First-principles data

Q: What does harmonic transition-state theory on RPBE//rev-vdW-DF2 give for the reaction NH2* → NH* + H* on Si-terminated tetragonal MoSi2(112) precovered with 9.7 N per nm² (1.24 nm² cell) (remark: the surface itself rearranges; the layer has a lower arrangement that the search missed; the barrier may be too high, as the path starts above the reactants' lowest state; may include a further rebuilding of the surface; the barrier may be too low, as DFT didn't follow the whole path)?
A: The log10 k_fwd (s⁻¹) at 200 °C is -10.4, the log10 k_fwd (s⁻¹) at 300 °C is -6.5 and the log10 k_fwd (s⁻¹) at 400 °C is -3.7.

Task: estimate the r2SCAN+rVV10//rev-vdW-DF2 result for HCOOH adsorbed on the (111) face of rhodium already covered with 1.9 cyclopentadienyl ligands per square nanometer (in-plane cell area 1.57 nm²) (remark: the same calculation in rev-vdW-DF2 missed its lab check on clean surfaces; an adsorbed state may be short-lived; the slab's lower magnetic state isn't used; the clean surface's cell may differ in width).
Answer: ΔE_ads relative to the clean surface (positive = weaker adsorption) 0.09 eV

Task: estimate the transition-state theory on HSE06-D3(BJ)//r2SCAN+rVV10 result for pentakis(dimethylamido)tantalum adsorbed on a-HfO2 with a surface OH coverage of 6.7 per nm² (1.19 nm² surface unit cell, gas-phase pressure of 10 Pa) (remark: not checked against measurements; a lower, reacted state exists; one patch of a glass that a learned potential made).
Answer: lg θ_eq for molecular adsorption at 250 °C, with no reactions considered -3.1

Task: estimate the PBE0-D3(BJ)//ωB97X-D3(BJ) result for the reactant complex of the gas-phase ligand exchange RhCp(CO)2 + AlH3 → RhH(CO)2 + AlH2Cp (singlet) (remark: not checked against measurements).
Answer: enthalpy at 298 K with respect to the infinitely separated reactants -70.1 kJ mol⁻¹

Q: What does ωB97X-D3(BJ) give for the gas-phase reaction H2O + SiH(OSiH3)3 → H2 + Si(OH)(OSiH3)3 (second reactant: a molecular model of a hydride; surface modeled: silica)?
A: The molar reaction entropy Δ_rS at T = 298 K and p = 1 bar is -12.5 J/(mol K) and the ΔZPVE from reactants to products is -15.6 kJ mol⁻¹.

Q: What does B2GP-PLYP-D3(BJ)//ωB97X-D3(BJ) give for the dissociative attachment process e + PHBr2 → Br⁻ + PHBr in the gas phase (remark: not checked against measurements)?
A: The thermodynamic threshold energy at 0 K is -0.62 eV.

Task: estimate the optB88-vdW on rev-vdW-DF2 geometries result for an ordered monolayer of the thiol C11H24OS (R-SH → RS* + ½ H2, R = 11-hydroxyundecyl) on adsorbate-free Co(0001) surface (packing density 3.81 molecules/nm², 1 per supercell) (remark: not checked against measurements; uncertain by about 0.2 μB).
Answer: change in spin moment of the ferromagnetic slab upon adsorption -0.5 μB per molecule

Task: estimate the r2SCAN+rVV10 result for the reaction HF(g) → HF(surface, split or whole) on surface formed by adsorbing HF on bare AlN(10-10) at an areal density of 1.1 nm⁻² (surface area of 0.93 nm² per cell) (remark: not checked against measurements).
Answer: coverage-averaged reaction energy, 0 → this coverage -3.68 eV

Q: What does transition-state theory with Eckart tunneling on ωB97M-V//ωB97X-D3(BJ) give for the gas-phase ligand exchange WOCl4 + Al(N(CH3)2)3 → WO(N(CH3)2)Cl3 + Al(N(CH3)2)2Cl (remark: not checked against measurements; in ωB97M-V at 300 °C it's limited by collisions, so only an upper bound; overstated, as the saddle lies below the reactants)?
A: The log10 of the high-pressure-limit rate constant (cm³ molecule⁻¹ s⁻¹) at 100 °C is -9.7, the log10 of the high-pressure-limit rate constant (cm³ molecule⁻¹ s⁻¹) at 200 °C is -9.6, the log10 of the high-pressure-limit rate constant (cm³ molecule⁻¹ s⁻¹) at 300 °C is -9.6 and the log10 of the high-pressure-limit rate constant (cm³ molecule⁻¹ s⁻¹) at 400 °C is -9.5.

Q: What does DFT-r2SCAN give for a F atom occupying an O lattice site adjacent to a Ga atom occupying a Sn lattice site in rutile SnO2 [P42/mnm, no. 136] (charge 0, atom: F with 2 Sn at 2.14 to 2.16 Å, 1 Ga at 2.29 Å and 1 O at 2.59 Å, part of the defect)?
A: The ground-state q_Bader(F) is -0.79 e.

Q: What does DFT-r2SCAN give for a free-standing 1.95 nm thick (001) film of tungsten silicide WSi2 [I4/mmm, no. 139] (slab of 15 atomic layers cleaved to leave Si 1.29 Å above the underlying W plane on each face)?
A: The DOS at E_F is 0.136 states/(eV atom).

Task: estimate the DFT-PBEsol result for perovskite-type CaTiO3 with 2 N and 1 vacancy, both on the O sublattice, per 8 formula units (lowest-energy configuration found, zero stress, space group P1, pseudocubic axes with a ≤ b ≤ c) (remark: not checked against measurements; the cell is polar, so this may be a frozen ferroelectric's response; includes local shifts around the defects).
Answer: ionic polarisation using formal charges 7.9 μC cm⁻²

Task: estimate the HSE06 ΔSCF on r2SCAN+rVV10 geometries result for a C atom (in C12H31N4W; bonded to 3 H and C; one of 6 alike) of reacted W(NtBu)2(NMe2)2 (turned into C12H31N4W (with H from the slab, on O)) on amorphous Al2O3 surface at a coverage of 7.2 OH per nm² (θ = 0.45 nm⁻²) (remark: its lab check passed, but had no case like this; one small patch, and a learned potential made the glass; the surface is metastable, as it has a lower form; other products may be lower).
Answer: C 1s binding energy (referenced to the vacuum level of the adsorbate-free surface, calibrated to one measured line) 290.29 eV

Q: What does DFT-HSE06 give for a F atom occupying an O lattice site adjacent to a P atom occupying a Si lattice site in alpha-quartz SiO2 [P3221, no. 154] (charge +1, spin 1/2, about C1 symmetry, nucleus: O with 1 P at 1.54 Å and 1 Si at 1.69 Å, 1.54 Å from the atom with the most spin) (remark: this charge is never the stable one)?
A: The isotropic hyperfine interaction with the oxygen-17 nucleus is -43.4 MHz, the ¹⁷O dipolar hyperfine coupling T (A∥ = a_iso + 2T) is -20.0 MHz, the C_Q(¹⁷O) is -6.80 MHz, the asymmetry parameter η is 0.38, the N↑ − N↓ in the atom's Voronoi cell is 0.107 electrons and the l = 0 projected spin population in the atom's PAW sphere is 0.005 electrons.

Task: estimate the r2SCAN+rVV10 result for (Ca, Si)-codoped w-AlN with Ca on 4.17% and Si on 4.17% of cation sites (σ = 0, single SQS configuration, Al44Ca2Si2N48).
Answer: effective coordination number of nitrogen 3.8 and d_mean(N), bond length 1.887 angstrom

Task: estimate the DFT (LDA) result for monoclinic (P21/c) ZrO2 with Ca on 3.12% of the cation sites and Ta on 6.25% of the cation sites (stress-free, one quasi-random Zr29Ta2CaO64 cell) (remark: not checked against measurements).
Answer: smallest of the three pseudocubic lattice parameters 5.080 angstrom, pseudocubic lattice parameter b_pc, with a_pc ≤ b_pc ≤ c_pc 5.179 angstrom and largest of the three pseudocubic cell lengths 5.233 angstrom

Task: estimate the r2SCAN+rVV10//rev-vdW-DF2 result for cyclo[C(CHCH)CCHCHCHCH]_ad + O_ad → cyclo[C(CCH)CCHCHCHCH]_ad + OH_ad on the (10-15) surface of Ru (remark: not checked against measurements).
Answer: reaction energy E_rxn, non-interacting separate adsorbates 0.00 eV

Q: What does DFT-r2SCAN give for Ti at the coincidence interface of Cu(111) with β-Si3N4(0001) (one solute atom per 0.50 nm², matched at 9:1 surface cells, rotated by 0°, Si3N4 strained by -0.3% and -0.3%) (remark: this method missed its lab check; an idealized interface, with no sites tried inside the Si3N4; the conductor would break within itself first; the fracture surfaces are metastable; includes a transfer of charge that parted faces wouldn't have)?
A: The change in Griffith work of interfacial separation per solute atom (Rice-Wang, negative if embrittling), solute on the Si3N4 fracture surface is -0.79 eV and the change in ideal work of separation per unit area on solute segregation, solute remaining on the Si3N4 surface is -0.25 J/m².

Task: estimate the DFT-r2SCAN result for an In atom (with a share of the trapped electrons; neighbours O at 2.09, 2.20, 2.21 and 2.30 Å; nearest metal In at 2.90 Å; 2.8 Å from the defect) at an O vacancy holding one H (charge -1; as H on metal; the missing O was bonded to 3 In and 1 Zn; nearest metals Zn at 1.9 Å, In at 2.2 Å, In at 2.2 Å, In at 2.8 Å and Zn at 3.5 Å) in amorphous multicomponent oxide with In, Ga and Zn cations in a mole ratio of 2:1:1 (remark: not checked against measurements; a learned potential made the glass; it may ionize in a larger cell; metals trap two of the electrons, and in HSE06 such forms are almost never as stable as charge +1; without the cell's charged background, about 0.2 eV higher per unit of positive charge; with the core hole its sign may differ).
Answer: initial-state chemical shift of the In 1s binding energy from its mean in the defect-free film 0.45 eV and In 1s binding energy shift in the initial-state approximation, relative to the same atom without the defect 0.41 eV

Task: estimate the HSE06 on r2SCAN geometries result for an In atom (bonded to 5 O; to 4 O without the defect; 3.53 Å from the defect) at interstitial H (charge -1; as H on metal; nearest metals In at 1.8 Å, In at 1.8 Å, In at 3.2 Å, In at 3.3 Å and In at 3.5 Å) in amorphous multicomponent oxide with In, Ga and Zn cations in a mole ratio of 10:1:1 (remark: such values missed their lab check, which had only other elements; a learned potential made the glass; usually not the lowest form at this charge; includes a lasting rearrangement of the glass).
Answer: ¹¹⁵In quadrupolar coupling constant C_Q 134 MHz

Q: What does DD-PBE0 give for interstitial O in amorphous InGaZnO4 of low density (5.24 g/cm³) (at a site where it rests at charge 0 as a peroxide ion, with O bonded to Ga at 1.87 Å, Zn at 2.11 Å, and O bonded to Ga at 1.91 Å, In at 2.54 Å) (remark: a learned potential made the glass; not checked against measurements, and a related check on crystals missed; a single hole may be bound too weakly; one site in one model; a lower form of another sort isn't counted)?
A: The effective electron–electron correlation energy U is -0.94 eV.

Task: estimate the r2SCAN+rVV10//rev-vdW-DF2 result for an adlayer of atomic Si on Si-terminated TiSi(210) (axes b < c < a) (0.97 nm² cell) (remark: not checked against measurements; lies above a mixture of thinner and denser layers in rev-vdW-DF2).
Answer: mean formation energy per adsorbate at 4.1 per nm², against SiH4(g) and H2(g) -0.09 eV, mean formation energy per adsorbate at 6.2 per nm², against SiH4(g) and H2(g) -0.07 eV, mean formation energy per adsorbate at 8.2 per nm², against SiH4(g) and H2(g) -0.07 eV, mean formation energy per adsorbate at 10.3 per nm², against SiH4(g) and H2(g) -0.13 eV and mean formation energy per adsorbate at 12.3 per nm², against SiH4(g) and H2(g) -0.12 eV

Task: estimate the ωB97M-V/C-PCM//B3LYP-D4 result for the aqueous cleavage of the Hf-O bond of Hf(OH)3-OTi(OH)3 (a cluster model of doped or mixed HfO2) by HF with H3O⁺ (3 further explicit waters, etchant at 1 mol/L, its parts already together, a path on which the metal first binds the new group) (remark: this method missed its lab check; no saddle was found, so a constrained structure stands in for it; includes the metal's uptake of water; the metal may hold too few waters; forms with a further bridge, which can be much lower, were left out).
Answer: G(TS3, Hf-O breaking) − ΣG(isolated reactants) at 25 °C -61.2 kJ mol⁻¹

Q: What does PBE0-D3(BJ)//ωB97X-D3(BJ) give for the gas-phase dissociation NiF2 → NiF + F (remark: not checked against measurements)?
A: The energy required to break the bond at T = 0 K is 5.09 eV.